Calculated properties

4H-SiC, N atom occupying a C lattice site complexed with a S atom occupying a C lattice site, 4H polytype, charge 0, spin 1/2, on the hexagonal site of C and the quasi-cubic site of C, about Cs symmetry, nucleus: C with 4 Si at 1.84 to 1.89 Å, 1.84 Å from the atom with the most spin by r²SCAN on HSE06 geometries (remark: probably depends on the cell's size) -> Voronoi atomic spin population ρ 0.031 electrons
a-InGaZnO (In:Ga:Zn = 1:1:4), O atom (bonded to 1 Ga and 3 Zn; 3.65 Å from the defect) at interstitial H (charge +1; as a hydroxyl; nearest metals Zn at 2.3 Å, Ga at 2.4 Å, Zn at 2.5 Å, Ga at 2.6 Å and Zn at 3.1 Å) by DFT (r2SCAN) (remark: not checked against measurements; a learned potential made the glass; includes a lasting rearrangement of the glass; without the cell's charged background, about 0.2 eV higher per unit of positive charge; with the core hole its sign may differ) -> initial-state contribution to the O 1s binding energy shift from the average over O atoms in the defect-free film 0.27 eV, initial-state contribution to the O 1s binding energy shift, referenced to the same atom with no defect present 0.05 eV
indium gallium oxide (amorphous, 1 In per 5 Ga), Ga atom (bonded to 4 O at 1.79 to 1.93 Å), undefected host, quenched structure no. 5 by HSE06 on r²SCAN geometries (remark: such values missed their lab check; a learned potential made the glass) -> quadrupole interaction constant C_Q of the ⁷¹Ga nucleus -28.4 MHz
a-InGaZnO (In:Ga:Zn = 3:2:1), O atom (bonded to 1 In and 2 Zn; 3.22 Å from the defect) at interstitial H (charge -1; as H on metal; nearest metals Ga at 1.7 Å, Zn at 1.7 Å, Ga at 2.4 Å, In at 2.9 Å and In at 2.9 Å) by DFT (r2SCAN) (remark: such values missed their lab check; a learned potential made the glass; usually not the lowest form at this charge) -> nuclear quadrupole coupling constant C_Q of ¹⁷O 5.59 MHz, asymmetry η_Q of the quadrupole coupling tensor 0.56
rutile GeO2 in P42/mnm, No. 136, As atom occupying a Ge lattice site complexed with a Si atom occupying a Ge lattice site, charge -1, C2v symmetry, local vibrational mode: the only one, in a phonon gap by HSE06 at r²SCAN's lattice (remark: its lab check passed, but had no case like this; may lie within the host's longitudinal optical band) -> harmonic vibrational frequency 479 cm^-1
SiOₓ (amorphous, x = 1.5, cell formula Si44O66), one triplet O2 molecule, at rest in the lowest-energy site of one cell, centered 2.99 Å from the nearest atom of the pristine glass, shortest O–O contact 2.93 Å by r²SCAN+rVV10 (remark: the glass is a bond-switching model; the search can miss sites where the gas takes an electron or reacts) -> Bader charge q_mol of the molecule -0.02 e, on-molecule spin as a fraction of the free-molecule spin (S/S_free) 0.99, intramolecular bond length 1.224 Å, maximum displacement d_max of any glass atom 0.04 Å, strain energy E_strain of the host glass 0.00 eV
amorphous In-Zn oxide (In:Zn = 1:2), O atom (bonded to 1 In and 3 Zn; 3.24 Å from the defect) at an O vacancy with one H 3.9 Å away (charge -1; as H on metal; the missing O was bonded to 1 In and 3 Zn; the metals nearest to the vacant site are In at 1.7 Å, Zn at 1.8 Å, In at 2.4 Å, In at 2.5 Å and Zn at 3.2 Å) by DFT (r2SCAN) (remark: not checked against measurements; a learned potential made the glass; it may ionize in a larger cell; metals trap two of the electrons, and in HSE06 such forms are almost never as stable as charge +1; includes a lasting rearrangement of the glass; without the cell's charged background, about 0.2 eV higher per unit of positive charge; with the core hole its sign may differ) -> initial-state contribution to the O 1s binding energy shift from the average over O atoms in the defect-free film 0.16 eV, initial-state contribution to the O 1s binding energy shift, referenced to the same atom with no defect present -0.24 eV
quartz (SiO2) in P3221, No. 154, Zr atom occupying a Si lattice site complexed with a H interstitial defect, total magnetic moment 1 μB for q = 0 and 0 μB for q = -1, metastable configuration at q = 0 by HISS + one-dimensional multiphonon theory with HSE06 coupling (remark: one charge is never the lowest (negative U); one vibration describes it poorly; depends on where the coupling is taken; such values missed their lab check badly, and real capture can be far faster) -> electron trapping cross-section at 300 K, direct multiphonon mechanism, trap charge 0 before capture 3.3e-15 cm²
anatase TiO2 in I41/amd, Al on Ti's site, net spin 1 μB at charge 0 and 0 μB at charge -1 by DFT (r2SCAN) (remark: the same atoms are lower as another defect; such barriers missed their lab check, and real ones can be far lower) -> classical electron capture barrier at charge 0 from the configuration coordinate diagram 0.27 eV
GaN in P63mc, No. 186, struck Ga lattice atom, wurtzite, PKA bonded to 4 N, 192-atom supercell at 0 K, recoil along [-0.7 1 -0.3 0.12], 50° from the nearest bond direction, impact parameter 0.8 Å to the Ga atom 3.1 Å ahead, single trajectory at 35.7 eV recoil energy by r²SCAN molecular dynamics -> potential energy relative to the perfect crystal at 57.61 fs 24.35 eV, potential energy relative to the perfect crystal at 87.96 fs 26.02 eV, potential energy relative to the perfect crystal at 129.76 fs 26.44 eV, potential energy relative to the perfect crystal at 194.95 fs 22.48 eV, potential energy relative to the perfect crystal at 290.02 fs 21.68 eV, potential energy relative to the perfect crystal at 436.63 fs 19.14 eV
H-Ge(111) surface with each top Ge atom singly terminated, etch step (*Ge)SiI3 + HF(g) → *GeH + SiI3F(g) (HF breaking the last Si-Ge back bond), simulation box with 1.25 nm² in-plane area by transition-state theory on rev-vdW-DF2//r²SCAN+rVV10 (remark: r2SCAN+rVV10 missed its lab check on barriers; a lower path may exist) -> log10 of the elementary-step rate per free surface site in s⁻¹ from the gas at p = 1 Torr and T = 25 °C -22.2, log10 of the elementary-step rate per free surface site in s⁻¹ from the gas at p = 1 Torr and T = 250 °C -11.4, log10 of the elementary-step rate per free surface site in s⁻¹ from the gas at p = 1 Torr and T = 600 °C -5.6, log10 of the rate constant in s⁻¹ for reaction from the adsorbed state at 25 °C -16.6, log10 of the rate constant in s⁻¹ for reaction from the adsorbed state at 250 °C -4.6
La on Si's site near the interface of nitrided SiO2 on the polar faces of 4H-SiC, interface 1, nitrided SiO2 against the Si face ((0001)) of 4H-SiC, 2.9 Å into the 4H-SiC by DFT (r2SCAN) (remark: one site in one model; a metastable level in HSE06) -> E_t − E_v (+1/0), 4H-SiC 0.13 eV